{"compound": "amorphous SiO2 with 4.1 OH per nm²", "system": "reaction O-H* + HfCl4 → O-HfCl3* + HCl at a full inhibitor layer of pivalic acid (bound by tBuCOOH + OH* → C5H9O2* + H2O; 2.8 per nm²), less one molecule per cell,, 1.45 nm² cell", "method": "HSE06-D3(BJ)//r²SCAN+rVV10", "remark": "not checked against measurements; one patch of a glass that a learned potential made; the slab has a lower form", "E_TS relative to the separated reactants [eV]": -0.62, "surface reaction barrier starting from the adsorbed state [eV]": 0.67, "E_TS(inhibited) − E_TS(uninhibited), each at its best site [eV]": 0.11, "ΔE_r for forming the adsorbed products from the non-interacting reactants [eV]": -1.02, "energy of the separated products relative to the separated reactants [eV]": -0.62}
{"compound": "clean W(110)", "system": "reaction Ta(NMe2)5 → Ta(NMe2)4* + NMe2* (Ta(NMe2)5 = pentakis(dimethylamido)tantalum) at a full inhibitor layer of acetylacetone (enol) (bound by Hacac → C5H7O2* + ½ H2; 2.7 per nm²), less one molecule per cell,, supercell area of 1.48 nm²", "method": "optB88-vdW//r²SCAN+rVV10", "remark": "not checked against measurements", "E_TS relative to the separated reactants [eV]": 0.28, "surface reaction barrier starting from the adsorbed state [eV]": 1.47, "E_TS(inhibited) − E_TS(uninhibited), each at its best site [eV]": 2.23}
{"compound": "a-Si3N4 with 4.3 NH2/nm² and 4.3 NH/nm²", "system": "reaction N-H* + Ru(EtCp)2 → N-Ru(EtCp)* + EtCpH (Ru(EtCp)2 = bis(ethylcyclopentadienyl)ruthenium) at a full inhibitor layer of acetylacetone (enol) (bound by Hacac + NH2* → C5H7O2* + NH3; 3.4 per nm²), supercell area of 1.16 nm²", "method": "rev-vdW-DF2//r²SCAN+rVV10", "remark": "not checked against measurements; from a constrained structure, not a true saddle; its edge-sharing tetrahedra may be unusually reactive; one patch of a glass that a learned potential made; the slab has a lower form", "E_TS relative to the separated reactants [eV]": 5.78, "surface reaction barrier starting from the adsorbed state [eV]": 6.45, "E_TS(inhibited) − E_TS(uninhibited), each at its best site [eV]": 4.16}
{"compound": "clean Ru(0001)", "system": "reaction CoCp(CO)2 → Co(C5H5)(CO)* + CO* (CoCp(CO)2 = dicarbonyl(cyclopentadienyl)cobalt) at a full inhibitor layer of aniline (bound by aniline → C6H6N* + ½ H2; 1.9 per nm²), less one molecule per cell,, supercell area of 1.57 nm²", "method": "optB88-vdW//r²SCAN+rVV10", "remark": "not checked against measurements", "E_TS relative to the separated reactants [eV]": -3.05, "surface reaction barrier starting from the adsorbed state [eV]": 0.26, "ΔE_r for forming the adsorbed products from the non-interacting reactants [eV]": -3.78}
{"compound": "amorphous Al2O3 with 7.2 OH/nm²", "system": "reaction O-[C3H9Si]* + MoO2Br2 → O-MoO2Br* + [C3H9Si]Br at a full inhibitor layer of (dimethylamino)trimethylsilane (bound by SiMe3(NMe2) + H* → SiC3H9* + C2H7N; 2.7 per nm²), less one molecule per cell,, supercell area of 1.11 nm²", "method": "r²SCAN+rVV10", "remark": "not checked against measurements; one patch of a glass that a learned potential made; the slab has a lower form", "E_TS relative to the separated reactants [eV]": 0.16, "surface reaction barrier starting from the adsorbed state [eV]": 1.59, "ΔE_r for forming the adsorbed products from the non-interacting reactants [eV]": -0.87, "energy of the separated products relative to the separated reactants [eV]": -0.33}
{"compound": "clean TiN(100) surface", "system": "reaction Ru(dmbd)(CO)3 → Ru(CO)3* + dmbd* (Ru(dmbd)(CO)3 = tricarbonyl(2,3-dimethylbutadiene)ruthenium) at a full inhibitor layer of acetylacetone (enol) (bound by Hacac → C5H7O2* + ½ H2; 3.4 per nm²), less one molecule per cell,, supercell area of 1.78 nm²", "method": "r²SCAN+rVV10", "remark": "not checked against measurements; from a constrained structure, not a true saddle", "E_TS relative to the separated reactants [eV]": 2.06, "E_TS(inhibited) − E_TS(uninhibited), each at its best site [eV]": 3.12}
{"compound": "amorphous HfO2 with 6.7 OH/nm²", "system": "reaction HfCl4 → HfCl3* + Cl* at a full inhibitor layer of methanesulfonic acid (bound by MeSO3H + OH* → CH3SO3* + H2O; 4.2 per nm²), less one molecule per cell,, supercell area of 1.19 nm²", "method": "r²SCAN+rVV10", "remark": "not checked against measurements; one patch of a glass that a learned potential made; the reference layer relaxed to a lower form", "E_TS relative to the separated reactants [eV]": -0.42, "surface reaction barrier starting from the adsorbed state [eV]": 0.83, "E_TS(inhibited) − E_TS(uninhibited), each at its best site [eV]": 1.85}
{"compound": "bare Cu(111)", "system": "reaction RuO4 → RuO3* + O* at a full inhibitor layer of acetylacetone (enol) (bound by Hacac → C5H7O2* + ½ H2; 2.7 per nm²), less one molecule per cell,, 1.48 nm² cell", "method": "r²SCAN+rVV10", "remark": "not checked against measurements", "E_TS relative to the separated reactants [eV]": -3.40, "surface reaction barrier starting from the adsorbed state [eV]": 0.64, "E_TS(inhibited) − E_TS(uninhibited), each at its best site [eV]": -0.59, "ΔE_r for forming the adsorbed products from the non-interacting reactants [eV]": -3.51}
{"compound": "clean Mo(110)", "system": "reaction [C6H17N2Si]* + Mo(NtBu)2(NMe2)2 → NMe2* + [C6H17N2Si]Mo(NtBu)2(NMe2)* (Mo(NtBu)2(NMe2)2 = bis(tert-butylimido)bis(dimethylamido)molybdenum) at a full inhibitor layer of bis(dimethylamino)dimethylsilane (bound by SiMe2(NMe2)2 → SiC6H17N2* + ½ H2; 2.0 per nm²), supercell area of 1.54 nm²", "method": "rev-vdW-DF2//r²SCAN+rVV10", "remark": "not checked against measurements; a higher saddle may lie on the way; from a constrained structure, not a true saddle", "E_TS relative to the separated reactants [eV]": 2.93, "surface reaction barrier starting from the adsorbed state [eV]": 3.59}